| crystal | system | method | result |
|---|---|---|---|
| TS4 of Si-O bond breaking in SiF3-OSiH3 (SiO2 cluster model) by HF in water | 6 further explicit waters, etchant at 1 mol/L, associative path; at this point: Si-O breaks and H transfer | B3LYP-D4/C-PCM | length of the Si–O bond to the leaving group 2.852 Å; magnitude of the imaginary vibrational frequency 67 cm-1 |
| intermediate in the aqueous cleavage of the Si-O bond of Si(OH)3-OSi(NH2)3 (a cluster model of silicon oxynitride) by HF | 3 further explicit waters, etchant at 1 mol/L, associative path; at this point: adduct | B3LYP-D4/C-PCM | length of the Si–O bond to the leaving group 1.724 Å; new Si–F bond length 1.763 Å; entering group–reaction centre–leaving group bond angle 179 deg |
| second transition state for Si–O bond cleavage in Si(OH)3-OSi(OH)3 (SiO2 cluster model) by HF in aqueous solution | 4 further explicit waters, etchant at 1 mol/L, associative path; at this point: H transfer | B3LYP-D4/C-PCM | length of the Si–O bond to the leaving group 1.884 Å; magnitude of the imaginary vibrational frequency 252 cm-1 |
| intermediate in the aqueous cleavage of the Si-O bond of Si(OH)3-OC2H5 (a cluster model of deposited SiO2) by H3PO4 | 3 further explicit waters, etchant at 1 mol/L, associative path; at this point: adduct | B3LYP-D4/C-PCM | length of the Si–O bond to the leaving group 1.984 Å |
| second transition state in the aqueous cleavage of the Si-O bond of SiH(CH3)2-OSiH3 (a cluster model of a silylated oxide or low-k film) by HF | 3 further explicit waters, etchant at 1 mol/L, associative path; at this point: Si-O breaks and 2 H transfers | B3LYP-D4/C-PCM | length of the Si–O bond to the leaving group 2.087 Å; magnitude of the imaginary vibrational frequency 282 cm-1 |
| first transition state in the aqueous cleavage of the Si-O bond of Si(C(CH3)3)(OH)2-OSiH3 (a cluster model of a low-k film or a silane's monolayer) by water | 3 further explicit waters, in pure water, associative path; at this point: Si-O forms and 2 H transfers | B3LYP-D4/C-PCM | length of the Si–O bond to the leaving group 1.766 Å; magnitude of the imaginary vibrational frequency 711 cm-1; forming Si–O bond distance 1.840 Å; bond angle between the attacking and departing groups 168 deg |
| intermediate of the gas-phase ligand exchange MoO2(acac)2 + SiH3N(CH3)2 → MoO2(N(CH3)2)(acac) + SiH3OC(CH3)(CHC(CH3)(O)) | singlet, with both the old and the new bonds; acac: acetylacetonate | ωB97X-V | Si–O distance (bond formed in the reaction) 1.86 Å; Si-O Mayer bond order (bond formed by the reaction) 0.76 |
| second saddle point along the aqueous acid-hydrolysis pathway for Si-O bond scission in Si(OSiH3)(OH)2-OSiH3 by H3O⁺ (SiO2 cluster model) | 4 further explicit waters, etchant at 1 mol/L, associative path; at this point: H transfer | B3LYP-D4/C-PCM | length of the Si–O bond to the leaving group 1.647 Å; magnitude of the imaginary vibrational frequency 457 cm-1 |